Relaxed structures from a DFT study of a Ga vacancy near the interface of Al2SiO5 on GaN(0001)

They can include metastable forms and reference structures, such as a clean host or a free molecule. Learned potentials proposed many of the starting structures, and made any amorphous part.

A periodic cell (Al30Ga74H4N75O76Si15, charge +1), relaxed in r2SCAN:
274
Lattice="11.4785 0 0 -0.4415 11.47 0 0.5053 -0.5656 23.5528" pbc="T T T"
N 3.592 0.917 0.02
N 7.241 8.603 0.037
N 0.996 10.127 0.03
N 0.471 1.658 0.055
N 2.697 3.954 0.078
N 8.077 5.551 0.076
N 10.287 7.842 0.06
N 9.384 10.868 0.074
Ga 8.464 0.724 0.495
Ga 5.39 1.49 0.483
Ga 7.576 3.731 0.545
Ga 3.634 7.532 0.53
Ga 10.691 3.002 0.638
Ga 4.506 4.503 0.568
Ga 1.417 5.287 0.618
Ga 9.881 6 0.605
Ga 6.703 6.827 0.618
Ga 5.852 9.831 0.554
Ga 2.818 10.545 0.572
Ga 2.245 2.181 0.675
Ga 0.589 8.326 0.654
Ga 8.941 9.078 0.716
Ga -0.326 11.372 0.708
N 8.479 0.687 2.481
N 5.409 1.446 2.46
N 7.609 3.739 2.516
N 4.518 4.494 2.541
N 3.619 7.554 2.533
N 5.85 9.88 2.526
N 2.757 10.602 2.532
N 2.303 2.178 2.608
N 10.7 2.978 2.585
N 1.427 5.286 2.571
N 9.831 6.035 2.567
N 6.725 6.809 2.581
N 0.566 8.322 2.59
N 8.952 9.097 2.636
N -0.336 11.368 2.625
Ga 6.721 0.188 3.164
Ga 3.659 0.909 3.185
Ga 8.925 2.465 3.174
Ga 5.844 3.224 3.154
Ga 2.753 3.98 3.192
Ga 11.146 4.761 3.215
Ga 8.052 5.525 3.18
Ga 4.949 6.282 3.169
Ga 1.886 7.047 3.232
Ga 10.277 7.811 3.23
Ga 7.16 8.594 3.202
Ga 4.082 9.338 3.17
Ga 1.009 10.106 3.23
Ga 9.361 10.897 3.223
Ga 0.545 1.693 3.262
N 6.736 0.185 5.13
N 3.781 0.786 5.077
N 0.374 1.64 5.149
N 8.926 2.471 5.133
N 5.848 3.238 5.118
N 2.796 4.163 5.086
N 8.053 5.531 5.141
N 4.96 6.304 5.13
N 4.075 9.34 5.138
N 11.142 4.764 5.162
N 1.865 7.064 5.18
N 10.266 7.828 5.179
N 7.157 8.6 5.156
N 0.986 10.107 5.183
N 9.356 10.883 5.171
Ga 8.498 0.702 5.804
Ga 5.386 1.477 5.791
Ga 10.707 2.992 5.812
Ga 7.603 3.751 5.777
Ga 4.516 4.501 5.788
Ga 1.424 5.253 5.814
Ga 9.82 6.039 5.787
Ga 6.718 6.806 5.777
Ga 3.636 7.557 5.805
Ga 0.546 8.338 5.841
Ga 8.926 9.095 5.805
Ga 5.827 9.874 5.792
Ga 2.736 10.624 5.835
Ga 11.588 -0.095 5.853
N 8.502 0.691 7.747
N 5.388 1.466 7.729
N 7.599 3.738 7.725
N 4.509 4.517 7.73
N 9.832 6.039 7.728
N 6.707 6.8 7.723
N 3.644 7.561 7.745
N 5.825 9.871 7.742
N 11.563 -0.104 7.806
N 10.689 2.984 7.751
N 1.432 5.281 7.751
N 0.565 8.359 7.789
N 8.929 9.092 7.755
N 2.745 10.608 7.788
N 2.298 2.207 8.03
Ga 8.053 5.537 8.322
Ga 6.72 0.198 8.35
Ga 3.648 0.914 8.404
Ga 0.507 1.693 8.4
Ga 8.932 2.477 8.389
Ga 5.822 3.25 8.376
Ga 2.755 4.017 8.396
Ga 11.152 4.761 8.38
Ga 4.948 6.284 8.412
Ga 1.889 7.06 8.405
Ga 10.272 7.823 8.379
Ga 7.153 8.583 8.37
Ga 4.071 9.326 8.434
Ga 9.346 10.865 8.439
Ga 0.99 10.138 8.492
N 8.072 5.551 10.245
N 6.713 0.227 10.27
N 8.941 2.492 10.345
N 5.811 3.268 10.317
N 11.165 4.757 10.325
N 1.894 7.058 10.334
N 10.304 7.814 10.315
N 7.141 8.571 10.308
N 3.648 0.9 10.393
N 0.481 1.687 10.379
N 2.744 4.023 10.381
N 4.94 6.263 10.366
N 4.071 9.296 10.384
N 9.305 10.854 10.415
N 0.978 10.169 10.501
Ga 5.406 1.466 10.947
Ga 2.284 2.204 10.863
Ga 7.594 3.798 10.865
Ga 9.828 6.041 10.873
Ga 6.717 6.781 10.903
Ga 5.842 9.886 10.906
Ga 8.437 0.714 10.976
Ga 10.69 3.009 10.997
Ga 1.43 5.305 10.982
Ga 0.579 8.322 10.962
Ga 8.904 9.019 11.018
Ga 11.481 -0.07 11.068
Ga 4.503 4.514 11.063
Ga 3.638 7.523 11.127
Ga 2.815 10.584 11.131
H 9.015 8.655 12.497
O 6.019 10.357 12.611
O 2.234 2.09 12.736
O 7.568 3.832 12.711
O 9.788 5.677 12.715
O 6.834 6.407 12.687
O 8.351 1.085 12.841
O 5.455 1.817 12.802
O 0.957 8.179 12.768
O 11.088 0.368 12.916
O 11.096 3.158 12.896
O 4.161 4.163 12.925
O 1.18 5.456 12.879
O 3.567 7.073 12.902
O 3.311 10.409 12.893
Al 7.111 2.26 13.417
Al 0.621 1.779 13.516
Al 11.134 4.832 13.507
Al 8.186 5.43 13.521
Al 3.86 2.239 13.602
Al 2.152 6.657 13.807
Al 9.507 0.181 13.897
O 8.137 10.09 14.026
Si 6.449 10.082 14.104
Si 0.548 8.824 14.196
Al 6.344 7.045 14.293
O 1.33 10.211 14.446
Si 2.872 10.789 14.384
Si 4.277 4.762 14.46
O 10.489 8.888 14.485
O 3.462 0.888 14.637
O 8.121 7.035 14.629
O 5.93 8.654 14.626
O 8.759 4.474 14.887
O 5.561 5.596 14.858
Al 8.832 8.63 14.866
O 7.116 2.401 15.087
O 4.083 3.247 15.141
O 2.949 5.513 15.111
O 1.155 7.546 15.095
O 6.473 -0.275 15.164
O 0.791 1.737 15.191
O 11.194 5.248 15.281
O 9.735 0.752 15.476
O 3.551 10.277 15.849
Si 9.762 4.758 16.044
Al 0.094 6.759 16.444
O 8.623 9.223 16.44
Al 1.06 0.832 16.575
Si 6.674 2.443 16.579
Al 5.607 -0.369 16.652
O 5.307 1.528 16.848
Al 3.627 2.406 16.757
O 10.104 3.375 16.88
O 0.753 10.585 16.881
Al 9.494 1.376 17.017
O 1.768 3.518 16.986
Al 2.774 5.05 16.972
O 9.692 6.118 16.967
O 6.614 3.899 17.221
O 2.687 0.985 17.302
O 1.46 6.187 17.43
O 11.152 8.153 17.413
Al 2.651 10.645 17.396
O 7.776 1.612 17.531
Al 11.715 3.249 17.726
O 3.892 6.626 17.69
O 6.707 6.796 17.729
O 4.009 3.897 17.751
Si 8.14 9.706 17.848
O 6.527 10.134 17.765
O 11.307 1.396 17.892
Si 0.385 9.431 17.978
O 9.36 -0.275 18.243
Al 8.428 6.745 18.229
O 2.021 9.066 18.199
O 4.206 10.813 18.22
Al 2.41 7.337 18.445
Si 5.318 6.913 18.516
Al 5.564 4.089 18.588
O 8.431 8.45 18.848
O 11.318 4.107 19.192
Al 5.437 10.073 19.221
O 11.239 10.198 19.22
Al 10.747 0.152 19.256
O 8.812 5.313 19.276
O 4.963 8.307 19.297
Al 7.54 1.726 19.382
O 9.162 2.544 19.456
O 5.386 5.593 19.547
O 6.205 2.828 19.643
Si 9.749 4.095 19.669
O 7.091 0.08 19.966
O 2.084 6.963 20.051
O 10.679 0.899 20.909
O 5.355 10.023 21.087
O 1.751 -0.374 21.297
O 7.661 1.97 21.347
O 1.415 2.558 21.296
O 10.106 3.822 21.301
O 2.335 4.714 21.299
O 9.396 7.283 21.298
O 6.362 7.487 21.345
O 8.049 9.854 21.343
O 4.609 2.587 21.414
O 0.234 8.644 21.443
O 2.933 9.041 21.359
Al 9.434 2.142 21.535
Si 6.236 2.92 21.505
Al 0.46 4.223 21.541
O 6.681 4.472 21.511
Al 5.666 5.872 21.458
O 0.309 6.026 21.472
Si 2.411 6.342 21.494
O 4.052 6.668 21.512
Al 4.61 8.431 21.509
Si 6.762 10.8 21.476
Al 7.942 8.134 21.678
Al 0.83 0.983 21.75
Al 3.049 3.19 21.78
Si 1.522 9.587 21.806
Si 10.882 7.311 21.854
H 4.046 0.356 22.551
H 8.55 5 22.608
H 9.891 10.228 22.607
N 7.185 -0.347 23.253
N 9.468 1.931 23.432
N 6.317 2.689 23.415
N 2.318 6.514 23.372
N 11.694 4.164 23.499
N 5.477 5.709 23.545
N 4.636 8.729 23.487

A periodic cell (Al30Ga74H4N75O76Si15, charge +2, net moment 1 μB), relaxed in r2SCAN:
274
Lattice="11.4785 0 0 -0.4415 11.47 0 0.5053 -0.5656 23.5528" pbc="T T T"
N 0.464 1.661 0.034
N 7.245 8.604 0.03
N 0.997 10.133 0.035
N 2.698 3.969 0.05
N 8.067 5.553 0.068
N 10.287 7.851 0.05
N 9.392 10.872 0.082
Ga 8.467 0.724 0.482
Ga 5.408 1.482 0.457
Ga 2.285 2.148 0.523
Ga 7.574 3.734 0.531
Ga 4.512 4.509 0.539
Ga 3.639 7.527 0.503
Ga 5.857 9.829 0.539
Ga 2.835 10.528 0.538
Ga 10.688 3.021 0.596
Ga 1.402 5.295 0.571
Ga 9.87 6.01 0.565
Ga 6.696 6.831 0.601
Ga 0.587 8.326 0.639
Ga 8.939 9.079 0.703
Ga -0.32 11.376 0.693
N 5.43 1.435 2.446
N 2.37 2.119 2.435
N 8.491 0.692 2.48
N 7.61 3.74 2.516
N 9.803 6.063 2.537
N 3.613 7.546 2.523
N 5.849 9.881 2.52
N 2.769 10.585 2.515
N 10.712 2.997 2.576
N 4.497 4.476 2.571
N 1.413 5.272 2.563
N 6.71 6.812 2.573
N 0.564 8.323 2.587
N 8.951 9.117 2.631
N -0.318 11.4 2.656
Ga 2.725 3.911 2.98
Ga 3.683 0.887 3.11
Ga 0.62 1.735 3.052
Ga 8.932 2.467 3.148
Ga 5.847 3.209 3.126
Ga 4.936 6.282 3.136
Ga 6.734 0.18 3.159
Ga 11.101 4.81 3.186
Ga 8.035 5.536 3.161
Ga 1.889 7.041 3.205
Ga 10.266 7.827 3.213
Ga 7.155 8.598 3.178
Ga 4.088 9.323 3.159
Ga 1.028 10.103 3.204
Ga 9.363 10.91 3.203
N 0.97 2.65 4.874
N 1.834 3.541 4.86
N 3.799 0.764 5.042
N 6.751 0.189 5.129
N 8.99 2.463 5.119
N 5.858 3.211 5.105
N 11.007 4.897 5.142
N 8 5.541 5.13
N 4.921 6.282 5.115
N 7.143 8.609 5.14
N 4.066 9.325 5.136
N 1.872 7.001 5.164
N 10.251 7.878 5.171
N 1.007 10.098 5.17
N 9.381 10.918 5.164
Ga 8.497 0.71 5.819
Ga 5.41 1.449 5.808
Ga 10.661 3.141 5.832
Ga 7.656 3.737 5.77
Ga 1.271 5.295 5.844
Ga 9.727 6.124 5.801
Ga 6.705 6.838 5.773
Ga 3.625 7.556 5.817
Ga 0.559 8.281 5.834
Ga 8.885 9.1 5.806
Ga 5.817 9.878 5.792
Ga 4.841 4.58 5.893
Ga 2.76 10.598 5.856
Ga 11.073 11.032 5.976
N 5.385 1.454 7.73
N 10.699 2.979 7.732
N 7.599 3.73 7.714
N 4.502 4.505 7.729
N 1.423 5.265 7.742
N 9.811 6.051 7.734
N 6.687 6.796 7.715
N 3.635 7.555 7.748
N 5.821 9.866 7.739
N 11.562 -0.114 7.819
N 8.5 0.689 7.752
N 0.564 8.352 7.778
N 8.922 9.102 7.75
N 2.749 10.601 7.793
N 2.311 2.181 7.88
Ga 8.036 5.535 8.335
Ga 6.711 0.19 8.362
Ga 3.618 0.933 8.416
Ga 0.565 1.71 8.391
Ga 8.936 2.471 8.401
Ga 5.829 3.216 8.403
Ga 2.726 3.948 8.383
Ga 11.134 4.769 8.399
Ga 4.931 6.296 8.443
Ga 1.886 7.048 8.418
Ga 10.265 7.83 8.393
Ga 7.143 8.58 8.381
Ga 4.072 9.324 8.449
Ga 1.018 10.12 8.527
Ga 9.319 10.867 8.48
N 8.065 5.545 10.247
N 6.714 0.221 10.273
N 8.942 2.489 10.344
N 5.809 3.26 10.324
N 11.159 4.753 10.325
N 1.887 7.047 10.335
N 10.3 7.813 10.317
N 7.138 8.562 10.309
N 3.649 0.89 10.403
N 0.481 1.681 10.362
N 2.74 4.013 10.364
N 4.934 6.253 10.375
N 4.07 9.286 10.39
N 9.304 10.848 10.431
N 0.979 10.162 10.507
Ga 2.286 2.193 10.865
Ga 7.593 3.794 10.879
Ga 9.822 6.038 10.883
Ga 6.712 6.775 10.918
Ga 5.84 9.879 10.916
Ga 8.432 0.71 10.991
Ga 5.4 1.45 10.962
Ga 10.696 2.997 11.004
Ga 1.433 5.29 10.991
Ga 0.575 8.314 10.974
Ga 8.898 9.009 11.037
Ga 11.486 -0.064 11.078
Ga 4.488 4.502 11.072
Ga 3.631 7.519 11.139
Ga 2.825 10.584 11.149
H 8.995 8.625 12.508
O 6.04 10.371 12.609
O 2.233 2.089 12.734
O 7.571 3.829 12.718
O 9.785 5.674 12.717
O 6.833 6.4 12.694
O 8.359 1.087 12.846
O 5.46 1.816 12.808
O 0.96 8.177 12.768
O 11.096 0.368 12.919
O 11.096 3.156 12.893
O 4.159 4.156 12.93
O 1.174 5.45 12.88
O 3.564 7.054 12.904
O 3.322 10.376 12.902
Al 7.114 2.256 13.425
Al 0.626 1.782 13.524
Al 11.127 4.827 13.519
Al 8.188 5.427 13.536
Al 3.859 2.233 13.606
Al 2.153 6.642 13.818
Al 9.515 0.18 13.905
O 8.148 10.091 14.032
Si 6.459 10.085 14.104
Si 0.552 8.82 14.198
Al 6.342 7.043 14.301
O 1.33 10.207 14.45
Si 2.877 10.777 14.388
Si 4.278 4.755 14.467
O 10.492 8.872 14.482
O 3.463 0.876 14.628
O 8.119 7.026 14.635
O 5.934 8.656 14.615
O 8.788 4.466 14.889
O 5.561 5.59 14.862
Al 8.835 8.623 14.867
O 7.132 2.407 15.09
O 4.086 3.238 15.145
O 2.948 5.503 15.119
O 1.165 7.545 15.095
O 6.481 -0.271 15.162
O 0.805 1.763 15.196
O 11.203 5.256 15.289
O 9.751 0.768 15.475
O 3.558 10.277 15.854
Si 9.774 4.768 16.058
Al 0.097 6.773 16.443
O 8.622 9.209 16.442
Al 5.615 -0.371 16.65
Al 1.075 0.867 16.586
Si 6.691 2.449 16.582
Al 3.66 2.408 16.766
O 5.326 1.531 16.851
O 10.112 3.405 16.927
O 0.758 10.616 16.887
Al 9.507 1.373 17.02
O 1.755 3.533 17.029
Al 2.768 5.052 16.985
O 9.694 6.137 16.967
O 6.63 3.905 17.224
O 2.705 1.002 17.306
O 1.456 6.197 17.436
O 11.158 8.175 17.4
Al 2.657 10.659 17.397
O 7.792 1.617 17.532
O 4.021 3.904 17.748
O 3.889 6.634 17.701
O 6.7 6.809 17.734
Al 11.713 3.266 17.779
Si 8.14 9.706 17.844
O 6.527 10.133 17.757
O 11.309 1.41 17.909
Si 0.39 9.449 17.971
O 9.366 -0.275 18.232
Al 8.424 6.76 18.223
O 2.025 9.082 18.193
O 4.212 10.823 18.222
Al 2.407 7.354 18.439
Si 5.314 6.917 18.528
Al 5.576 4.098 18.586
O 8.427 8.459 18.856
Al 5.442 10.079 19.217
O 11.246 10.201 19.224
Al 10.747 0.149 19.251
O 11.323 4.102 19.276
O 8.809 5.326 19.27
O 4.959 8.313 19.316
Al 7.538 1.719 19.372
O 9.152 2.552 19.478
O 6.208 2.824 19.636
O 5.388 5.594 19.552
Si 9.722 4.106 19.692
O 7.105 0.071 19.951
O 2.072 6.999 20.049
O 10.672 0.903 20.904
O 5.364 10.032 21.09
O 1.758 -0.366 21.298
O 1.418 2.562 21.278
O 10.065 3.837 21.325
O 2.323 4.73 21.26
O 9.395 7.287 21.291
O 6.364 7.485 21.341
O 8.064 9.86 21.346
O 7.647 1.947 21.353
O 4.612 2.608 21.408
O 0.231 8.66 21.446
O 2.942 9.052 21.375
Al 9.419 2.143 21.522
Si 6.242 2.928 21.483
Al 0.444 4.233 21.457
O 6.704 4.47 21.503
Al 5.675 5.866 21.474
O 0.299 6.036 21.459
Si 2.415 6.356 21.473
O 4.053 6.668 21.505
Al 4.624 8.426 21.477
Si 6.775 10.803 21.466
Al 0.823 0.989 21.723
Al 3.049 3.216 21.739
Al 7.941 8.137 21.663
Si 10.88 7.322 21.839
Si 1.525 9.594 21.798
H 4.133 0.276 22.473
H 8.526 4.991 22.6
H 9.906 10.231 22.614
N 7.201 -0.351 23.25
N 9.466 1.932 23.429
N 6.318 2.687 23.419
N 2.316 6.518 23.361
N 4.136 0.318 23.494
N 11.686 4.175 23.467
N 5.477 5.706 23.532
N 4.648 8.719 23.475

A periodic cell (Al30Ga74H4N75O76Si15, charge +2, net moment 1 μB), relaxed in r2SCAN:
274
Lattice="11.4785 0 0 -0.4415 11.47 0 0.5053 -0.5656 23.5528" pbc="T T T"
N 3.621 0.898 0.036
N 4.984 6.25 0.001
N 7.267 8.584 0.044
N 0.502 1.654 0.097
N 2.71 3.931 0.126
N 8.094 5.54 0.088
N 10.306 7.836 0.08
N 1.018 10.126 0.072
N 9.422 10.864 0.1
Ga 8.489 0.714 0.483
Ga 5.42 1.47 0.482
Ga 7.595 3.72 0.546
Ga 3.658 7.514 0.523
Ga 5.88 9.814 0.543
Ga 4.52 4.491 0.596
Ga 9.89 5.999 0.613
Ga 6.709 6.81 0.62
Ga 2.855 10.529 0.578
Ga 2.288 2.15 0.7
Ga 10.716 2.991 0.667
Ga 1.442 5.277 0.652
Ga 0.609 8.316 0.666
Ga 8.958 9.072 0.723
Ga -0.297 11.377 0.751
N 8.515 0.679 2.479
N 5.448 1.413 2.478
N 7.62 3.724 2.528
N 3.633 7.53 2.536
N 5.881 9.856 2.518
N 10.743 2.961 2.648
N 4.493 4.456 2.611
N 1.454 5.249 2.641
N 9.834 6.038 2.58
N 6.725 6.789 2.592
N 0.586 8.322 2.609
N 8.975 9.107 2.649
N 2.802 10.588 2.565
N 0.148 -0.062 2.699
N 2.382 2.116 2.665
Ga 6.77 0.151 3.149
Ga 5.854 3.199 3.149
Ga 3.747 0.852 3.239
Ga 8.936 2.453 3.167
Ga 2.741 3.915 3.204
Ga 11.14 4.774 3.221
Ga 8.052 5.514 3.178
Ga 4.948 6.257 3.172
Ga 1.907 7.044 3.231
Ga 10.291 7.817 3.231
Ga 7.183 8.573 3.194
Ga 4.125 9.297 3.153
Ga 1.045 10.105 3.228
Ga 9.389 10.904 3.23
Ga 0.622 1.726 3.28
N 6.761 0.15 5.112
N 8.941 2.462 5.13
N 5.784 3.156 5.113
N 8.02 5.505 5.141
N 4.891 6.204 5.143
N 4.109 9.307 5.123
N 11.097 4.804 5.167
N 1.872 7.043 5.182
N 10.286 7.857 5.181
N 7.183 8.569 5.152
N 1.06 10.171 5.18
N 9.447 10.951 5.184
N 0.796 1.92 5.37
N 2.519 3.713 5.351
Ga 5.311 1.339 5.672
Ga 2.857 10.654 5.747
Ga 8.498 0.695 5.798
Ga 10.635 3.071 5.822
Ga 7.568 3.714 5.762
Ga 4.49 4.414 5.808
Ga 1.335 5.315 5.837
Ga 9.769 6.081 5.783
Ga 6.682 6.775 5.763
Ga 3.643 7.544 5.802
Ga 0.575 8.366 5.827
Ga 8.946 9.126 5.792
Ga 5.86 9.84 5.771
Ga 0.185 -0.071 5.871
N 1.974 2.524 5.971
N 2.148 2.352 7.397
N 5.336 1.472 7.638
N 8.472 0.707 7.738
N 10.632 3.029 7.742
N 7.559 3.744 7.707
N 4.468 4.521 7.725
N 9.791 6.071 7.718
N 6.673 6.809 7.708
N 3.622 7.58 7.739
N 8.913 9.119 7.739
N 5.812 9.878 7.72
N 2.732 10.647 7.716
N 11.553 -0.067 7.795
N 1.376 5.331 7.753
N 0.55 8.395 7.771
Ga 6.688 0.203 8.316
Ga 3.644 0.918 8.321
Ga 5.79 3.25 8.346
Ga 8.016 5.549 8.312
Ga 0.43 1.734 8.35
Ga 8.879 2.491 8.39
Ga 2.709 4.089 8.352
Ga 11.098 4.806 8.389
Ga 4.924 6.303 8.407
Ga 1.867 7.107 8.406
Ga 10.251 7.852 8.367
Ga 7.138 8.59 8.356
Ga 4.064 9.344 8.409
Ga 9.316 10.883 8.428
Ga 0.98 10.163 8.467
N 6.671 0.249 10.235
N 8.045 5.562 10.229
N 3.589 0.959 10.274
N 0.483 1.725 10.292
N 8.917 2.506 10.336
N 5.784 3.28 10.282
N 2.703 4.016 10.303
N 11.134 4.78 10.316
N 1.87 7.077 10.323
N 10.282 7.834 10.295
N 7.116 8.585 10.289
N 4.907 6.276 10.354
N 4.039 9.326 10.355
N 9.281 10.878 10.393
N 0.956 10.195 10.462
Ga 5.368 1.488 10.908
Ga 2.253 2.229 10.866
Ga 7.565 3.814 10.86
Ga 9.795 6.067 10.87
Ga 6.691 6.796 10.894
Ga 5.817 9.902 10.888
Ga 11.461 -0.04 11.028
Ga 8.401 0.726 10.962
Ga 10.668 3.028 10.979
Ga 4.471 4.522 11.033
Ga 1.4 5.325 10.963
Ga 0.551 8.345 10.951
Ga 8.88 9.037 11.007
Ga 3.611 7.548 11.117
Ga 2.783 10.618 11.087
H 8.998 8.666 12.48
O 6.012 10.379 12.586
O 2.219 2.082 12.712
O 7.535 3.84 12.7
O 9.77 5.682 12.701
O 6.827 6.421 12.669
O 0.934 8.203 12.743
O 8.327 1.092 12.822
O 5.424 1.824 12.763
O 3.291 10.508 12.842
O 11.072 0.394 12.868
O 11.098 3.166 12.864
O 4.123 4.176 12.89
O 1.17 5.463 12.855
O 3.545 7.1 12.887
Al 7.085 2.263 13.407
Al 0.603 1.782 13.511
Al 11.119 4.841 13.495
Al 8.17 5.437 13.519
Al 3.846 2.246 13.593
Al 2.145 6.656 13.805
Al 9.488 0.184 13.875
O 8.126 10.094 14.004
Si 6.44 10.092 14.081
Si 0.537 8.835 14.18
Al 6.335 7.058 14.277
Si 4.27 4.768 14.436
O 1.332 10.217 14.417
Si 2.864 10.815 14.362
O 10.478 8.913 14.464
O 3.441 0.913 14.64
O 8.109 7.042 14.617
O 5.909 8.665 14.592
O 5.56 5.596 14.822
O 8.77 4.472 14.865
Al 8.826 8.639 14.856
O 6.47 -0.266 15.145
O 7.097 2.413 15.075
O 4.089 3.256 15.117
O 2.948 5.52 15.094
O 1.139 7.55 15.072
O 0.784 1.728 15.18
O 11.196 5.249 15.267
O 9.726 0.762 15.448
O 3.551 10.288 15.817
Si 9.764 4.754 16.034
Al 0.093 6.76 16.441
O 8.619 9.23 16.427
Al 5.616 -0.369 16.641
Al 1.069 0.829 16.568
Si 6.681 2.445 16.578
Al 3.633 2.402 16.742
O 5.313 1.526 16.84
O 10.108 3.371 16.864
O 0.76 10.579 16.865
Al 9.503 1.361 17.002
O 1.776 3.515 16.963
Al 2.782 5.048 16.971
O 9.692 6.115 16.955
O 6.621 3.895 17.23
O 2.694 0.98 17.293
O 1.465 6.188 17.418
O 11.152 8.156 17.408
Al 2.658 10.636 17.376
O 7.79 1.614 17.526
Al 0.242 3.248 17.707
O 4.017 3.888 17.741
O 3.897 6.615 17.699
O 6.709 6.785 17.749
Si 8.149 9.702 17.842
O 6.535 10.132 17.76
O 11.312 1.394 17.878
Si 0.394 9.43 17.971
O 9.377 -0.279 18.233
Al 8.435 6.738 18.233
O 2.029 9.058 18.188
O 4.213 10.796 18.201
Al 2.413 7.329 18.449
Si 5.319 6.895 18.537
Al 5.566 4.076 18.598
O 8.444 8.447 18.84
O 11.331 4.101 19.175
Al 5.442 10.061 19.213
O 11.266 10.204 19.22
Al 10.761 0.152 19.255
O 8.836 5.314 19.283
O 4.964 8.296 19.315
Al 7.553 1.721 19.382
O 9.172 2.545 19.481
O 5.38 5.575 19.564
O 6.208 2.81 19.652
Si 9.773 4.096 19.674
O 7.12 0.072 19.965
O 2.094 6.949 20.057
O 10.698 0.894 20.918
O 5.371 10.018 21.086
O 1.769 -0.377 21.338
O 1.428 2.554 21.343
O 10.142 3.821 21.309
O 2.351 4.705 21.337
O 9.42 7.271 21.309
O 7.675 1.959 21.368
O 4.628 2.591 21.448
O 6.375 7.471 21.356
O 2.945 9.029 21.391
O 8.068 9.836 21.353
Al 9.451 2.143 21.53
Si 6.258 2.92 21.51
O 6.715 4.462 21.518
Al 5.679 5.852 21.496
O 0.338 6.021 21.504
Si 2.424 6.337 21.503
O 4.062 6.662 21.533
Al 4.632 8.417 21.5
O 0.249 8.645 21.475
Si 6.784 10.787 21.469
Al 0.482 4.217 21.583
Al 7.958 8.115 21.68
Al 0.839 0.977 21.778
Al 3.066 3.182 21.815
Si 1.539 9.584 21.836
Si 10.901 7.305 21.871
H 4.068 0.34 22.567
H 8.561 4.988 22.62
H 9.96 10.218 22.634
N 7.212 -0.361 23.255
N 9.5 1.927 23.445
N 6.335 2.677 23.449
N 2.335 6.499 23.403
N 11.714 4.159 23.548
N 4.66 8.716 23.496
